Calculated properties

* InGaZnO<sub>4</sub> quenched into the amorphous state at 3 K ps⁻¹, O atom (bonded to 1 In, 1 Ga and 2 Zn; 3.35 Å from the defect) at an O vacancy (charge 0; the missing O was bonded to 1 In, 1 Ga and 1 Zn; nearest metals Ga at 1.6 Å, Zn at 1.6 Å, In at 1.9 Å, Ga at 3.5 Å and Ga at 3.6 Å): HSE06 on r2SCAN geometries (remark: such values missed their lab check; a learned potential made the glass) oxygen-17 quadrupolar coupling C_Q 2.67 MHz
* HCHO* → CH<sub>2</sub>* + O* on Rh(111) with 2.5 Me-amd per nm², 1.57 nm² cell, Me-amd: N,N'-dimethylacetamidinate: harmonic transition-state theory on rev-vdW-DF2 (remark: this method missed its lab check on clean surfaces' barriers) log10 k<sub>fwd</sub> (s⁻¹) at 200 °C 1.4, log10 k<sub>fwd</sub> (s⁻¹) at 300 °C 3.4, log10 k<sub>fwd</sub> (s⁻¹) at 400 °C 4.9, log10 of the reverse rate coefficient in s⁻¹ per surface site at 300 °C, for unit coverages of the reacting species 0.7
* bare rutile SnO2(110), ligand transfer O* + SiF4 → O-SiF3* + F*, which hands F to a top Sn atom (originally bonded to 5 O), 1.29 nm² cell: r2SCAN+rVV10 (remark: not checked against measurements; sensitive to the slab's thickness) energy barrier from the adsorbed state 0.01 eV, energy of the TS referenced to the separated reactants -0.97 eV, reverse activation barrier, E<sub>a</sub>,rev 0.90 eV, overall energy barrier (largest energy rise from any state to any later state) 0.01 eV
* amorphous indium zinc oxide with an atomic In:Zn ratio of 1:1, H on metal at interstitial H (charge -1): DFT (r2SCAN) (remark: such values missed their lab check, which had only other elements; a learned potential made the glass; some sites may ionize in a larger cell; some sites aren't minima in HSE06; some sites include a lasting rearrangement of the glass; most sites probably have a lower form) avg. absolute ²H QCC (C_Q, 29 sites) 0.055 MHz, smallest ²H NMR quadrupolar coupling magnitude C_Q in a set of 29 sites 0.030 MHz, largest ²H NMR quadrupolar coupling magnitude C_Q in a set of 29 sites 0.094 MHz, spread (1 s.d.) in the absolute value of the nuclear quadrupole coupling constant C_Q of ²H among 29 sites 0.016 MHz, mean abs(C_Q) of ²H over 4 sites coordinated by 1 In 0.049 MHz, mean abs(C_Q) of ²H over 5 sites coordinated by 2 In 0.053 MHz
* cleavage of the Si–C bond in SiF<sub>3</sub>-C(SiH<sub>3</sub>)<sub>3</sub> (model cluster for SiC or SiCO) by aqueous HF<sub>2</sub>⁻, 3 additional explicit water molecules, 1 M etchant, associative mechanism: PBE0-D3(BJ)/SMD//B3LYP-D4 (remark: this method missed its lab check; no saddle was found, so a constrained structure stands in for it) Gibbs energy of activation Δ‡G for TS1 measured from the isolated reactants (formation of the Si-F bond, 25 °C) 41.0 kJ mol⁻¹, Gibbs energy of the third transition state relative to the separated reactants (Si-C breaks, 25 °C) 85.3 kJ/mol
* H-terminated Si(100)-(2×1) with one H per dimer atom, reaction Si-H* + VCl4 → Si-VCl3* + HCl (ligand exchange on a hydrogen-ended surface), 1.18 nm² simulation cell: HSE06-D3(BJ)//r2SCAN+rVV10 (remark: not checked against measurements) energy barrier measured from the adsorbed state 1.13 eV, apparent barrier referenced to separated reactants 0.64 eV, activation energy of the reverse reaction starting from the adsorbed products 0.53 eV, energetic span δE, max(E<sub>j</sub> − E<sub>i</sub>) with state j after state i, desorption included 1.13 eV
* vacuum-separated ZrO<sub>2</sub> (001) slab containing 6 cation planes and constructed from the antipolar orthorhombic structure (space group Pbca), bare surfaces, (hkl) referred to 10.1 × 5.3 × 5.1 Å, 1 La-for-Zr substitution and 1 H interstitial per 53 Å² cell, dopants in the second cation layer: PBEsol on r2SCAN+rVV10 geometries (remark: the same calculation in r2SCAN+rVV10 missed its lab check; includes a rearrangement of a face with the dopants in the middle) E<sub>seg</sub>(La) relative to mid-slab sites (negative if the segregated site is preferred) -0.892 eV per La
* HfSiO<sub>4</sub> [I4<sub>1</sub>/amd, tetragonal], Ni at the Hf position, M<sub>tot</sub> = 2 μ_B at q = 0, M<sub>tot</sub> = 3 μ_B at q = -1: HISS (remark: this method missed its lab check) (0/−1) charge transition level above the VBM 1.99 eV, (0/−1) charge transition level below the CBM 6.21 eV
* Ru occupying Mo sites at the coincidence-lattice interface of tetragonal MoSi<sub>2</sub>(110) against Ti-terminated TiN(111), on the most loosely packed Mo site, 0.71 nm²/solute, 4:9 matched surface cells, rotated 0.1°, TiN strained by 0.9%/0.6%: DFT (r2SCAN) (remark: not checked against measurements; an idealized interface, with no sites tried inside the TiN) bulk-to-segregation-site energy difference for the solute, substitutional in bulk MoSi<sub>2</sub> as reference (negative = exothermic segregation) -0.84 eV
* aqueous Ga-As scission with HF as the etching species (Ga(OH)<sub>2</sub>(H<sub>2</sub>O)-AsH<sub>2</sub> cluster for GaAs), no further explicit solvent waters, etchant at 1 M, metal binds the new group first: r2SCAN-D4/SMD//B3LYP-D4 (remark: this method missed its lab check; the change with temperature is unreliable; the metal has fewer neighbors than in many solids, so may react far more easily than its film; the metal may hold too few waters; ωB97M-V's barriers on metals are below measured ones) log10 of the pseudo-first-order Eyring rate constant per bond in s⁻¹ at 80 °C and 1 mol/L etchant 1.9
* elementary step AlH<sub>3</sub>Cl* → AlH<sub>2</sub>Cl* + H* at the Al/Ru-terminated (110) surface of RuAl: harmonic transition-state theory on RPBE//rev-vdW-DF2 log10 of the reverse rate coefficient in s⁻¹ per surface site at 300 °C, for unit coverages of the reacting species 3.1
* (855)-oriented W surface [Im-3m, cubic], stepped surface with (211) terraces, unreconstructed: DFT-PBEsol (remark: not checked against measurements) surface energy σ 3.92 J m⁻² [observed: W (Im-3m): mean surface energy 2.9 J/m² (crystal-vapour)]
* argutite (GeO<sub>2</sub>), Ir at the Ge position, M<sub>tot</sub> = 1 μ_B at q = 0, M<sub>tot</sub> = 0 μ_B at q = -1: DD-r2SCAN (remark: such values missed their lab check) photon energy of vertical emission on electron capture at charge 0, if radiative 0.87 eV, vertical optical ionization energy, electron to the conduction band, initial charge state -1 2.44 eV, vertical emission energy for radiative hole capture at charge state -1 2.56 eV, vertical photoionization energy for hole emission from charge state 0 4.13 eV
* MgZn<sub>7</sub>Se<sub>8</sub> [F-43m, cubic], Bi at the Se position, ordered alloy, 16e Wyckoff site, 4-fold Zn coordination, average bond length 2.47 Å: hybrid DFT (HSE06) (remark: not checked against measurements) lower limit of the stable charge states -1 e
* wurtzite AlN, Sc–Ti complex (Sc<sub>Al</sub>–Ti<sub>Al</sub>), charge 0, spin 1/2, about Cs symmetry, nucleus: N with 2 Al at 1.85 Å, 1 Sc at 2.03 Å and 1 Ti at 2.03 Å, 2.03 Å from the atom with the most spin: r2SCAN on HSE06 geometries ¹⁴N quadrupole coupling constant e²qQ/h -1.06 MHz, net spin within the atom's Voronoi cell 0.037 electrons
* bare Ni(111) surface, ordered monolayer of the thiol C18H38S (R-SH → RS* + ½ H2, R = octadecyl), molecular coverage 4.81 nm⁻², 1 per periodic cell: optB88-vdW on rev-vdW-DF2 geometries (remark: not checked against measurements; uncertain by about 0.2 μB) spin moment of the ferromagnetic slab after coating minus that before -0.5 μB per molecule
* monoclinic HfO<sub>2</sub> [P2<sub>1</sub>/c, monoclinic], Ca–vacancy complex (Ca<sub>Hf</sub>–V<sub>O</sub>), charge -2, on the O site with 3 Hf at 2.04 to 2.14 Å, atom: Hf with 6 O at 2.06 to 2.40 Å, 1.9 Å from the defect: PBEsol ΔSCF on r2SCAN geometries (remark: such values missed their lab check, which had only other elements; the frozen core may make Hf's shifts 10 to 20% too large) Hf 4f BE shift vs. pristine crystal -0.87 eV
* amorphous indium gallium zinc oxide with an atomic ratio of In:Ga:Zn = 5:1:3, In atom (neighbours O at 2.07, 2.07, 2.10 and 2.15 Å; H at 1.81 Å; nearest metal Zn at 3.22 Å; 1.81 Å from the defect) at interstitial H (charge -1; as H on metal; nearest metals In at 1.8 Å, In at 1.9 Å, Zn at 2.7 Å, Zn at 3.4 Å and In at 3.4 Å): DFT (r2SCAN) (remark: such values missed their lab check, which had only other elements; a learned potential made the glass; usually not the lowest form at this charge; includes a lasting rearrangement of the glass) QCC C_Q for In-115 151 MHz, η (EFG) 0.84
* hydroxylated α-cristobalite SiO<sub>2</sub>(101) (single silanols, 4.9 OH/nm²), band of the O-H stretch of OH bonded to Hf (the 2nd highest in wavenumber of 3 such; one mode per cell) at the reacting site before the step Hf-O-H* + AlMe3 → Hf-O-AlMe2* + CH4 (earlier: HfCl4 binds at O-H and loses Cl as HCl, then H2O replaces the grafted group's Cl with OH, releasing HCl (three times)), slab model with a cell area of 1.6 nm²: rev-vdW-DF2 (remark: not checked against measurements) surface-normal component of the infrared intensity per cell 0.6 km/mol
* zircon-type ZrSiO<sub>4</sub>, Zn at the Si position: hybrid DFT (HSE06) (remark: this charge state isn't settled) nearest-neighbor Zn-O distance (charge state 0) 1.81 Å, Δr(Zn) from the lattice site, q = 0 0.08 Å, nearest-neighbor Zn-O distance (charge state -1) 1.82 Å, Δr(Zn) from the lattice site, q = -1 0.20 Å, nearest-neighbor Zn-O distance (charge state -2) 1.86 Å, Δr(Zn) from the lattice site, q = -2 0.00 Å
* I transfer to the surface (SiH<sub>2</sub>I<sub>2</sub>* → SiH<sub>2</sub>I* + I*) on the Si-terminated (112) slab of tetragonal WSi<sub>2</sub> with a preadsorbed Br layer of 6.4 atoms nm⁻², periodic surface cell of 1.24 square nanometres: harmonic transition-state theory on r2SCAN+rVV10//rev-vdW-DF2 (remark: the same calculation in rev-vdW-DF2 missed its lab check on clean surfaces' barriers; the surface itself rearranges; the layer has a lower arrangement that the search missed; the layer rearranges into a higher form than its reference, and a lower one may exist) log10 k<sub>fwd</sub> (s⁻¹) at 200 °C -9.3, log10 k<sub>fwd</sub> (s⁻¹) at 300 °C -5.6, log10 k<sub>fwd</sub> (s⁻¹) at 400 °C -3.0
* bare cubic TaN(100), distorted, I atom (bonded to Si, and to Ta of the surface; one of 2 alike) of intact adsorbed SiH2I2, coverage 0.65 per nm²: r2SCAN+rVV10 (remark: the thin slab distorts; the surface is metastable, as it has a lower form; at best metastable, as a reacted form is lower) I–Si bond length 2.80 Å, d(I–Ta_surf) 2.94 Å, z coordinate relative to the highest non-hydrogen atom of the slab without adsorbate 2.3 Å
* molybdenum (211) surface, bare before adsorption, with 4.1 × 10¹⁴ Br atoms/cm² adsorbed, reaction 1/2 Br2(g) → Br(surface), in-plane supercell area: 0.97 nm2: rev-vdW-DF2//r2SCAN+rVV10 (remark: r2SCAN+rVV10 missed its lab check; r2SCAN+rVV10's magnetism here may be an artefact) integral reaction energy at this coverage, averaged from zero coverage -3.06 eV, avg. reaction energy, initial coverage 2.1 nm⁻², final coverage as stated -3.08 eV
* vacuum-separated Hf<sub>0.5</sub>Zr<sub>0.5</sub>O<sub>2</sub> (010) slab containing 6 cation planes and constructed from the non-centrosymmetric orthorhombic structure (space group Pca2_1), polar axis c, Hf and Zr in alternate planes, 2×1 cell, bare, doped with 2 La for Hf and 1 O vacancy per 53 Å² cell, dopants in the outermost cation layer: LDA on r2SCAN+rVV10 geometries (remark: not checked against measurements; includes a lasting rearrangement of the host) La doping energy ΔE with uptake of La<sub>2</sub>O<sub>3</sub> (hexagonal) and release of HfO<sub>2</sub> (monoclinic) -0.652 eV per La, vacuum-level offset of the doped film minus that of the undoped film (dopant-side face relative to the opposite face) -2.06 eV